Simulation summary

Task: estimate the WC result for HfAu5Al (P4/mmm).
Answer: electronic density of states near the Fermi level (within about 0.2 eV) 0.490 states/eV per atom